Simulation summary

According to r²SCAN+rVV10, a short-circuited MIM structure (insulator: wurtzite AlN(0001), electrodes: NbN(110)) (8 cation planes thick, rock-salt NbN strained to fit the film, abrupt single-domain model) (remark: this method missed its lab check; includes any change in the interface's bonding) has a change in the electron barrier on polarization switching (pointing away from the electrode minus toward it) of 0.74 eV, a change in the electron barrier on polarization switching (pointing away from the electrode minus toward it, scaled to a thick film) of 0.77 eV and an effective screening length of 0.025 Å.